{"compound": "rhombohedral Sr₃Al₂O₆", "space_group": "R3̄", "observed": "Sr3Al2O6 (Pa-3): band gap = 6.3 eV", "method": "HSE", "calculated bandgap energy [eV]": 4.9}
{"compound": "monoclinic CaLaAlO₄", "space_group": "C2/m", "method": "HSE", "calculated bandgap energy [eV]": 4.9}